First-principles data

Task: estimate the r²SCAN ΔSCF on r²SCAN+rVV10 geometries result for a surface Ir atom (bonded to 6 O; 1.2 Å below the surface's top heavy atom; one of 6 alike) of bare IrO2(110) (remark: its lab check passed, but had no case like this; the thin slab distorts).
Answer: binding energy offset of the iridium 4f7/2 photoemission peak from the substrate's own peak -0.14 eV, initial-state contribution to the Ir 4f7/2 core-level shift relative to the substrate peak 0.07 eV and screening component of the substrate-referenced iridium 4f7/2 binding-energy shift -0.21 eV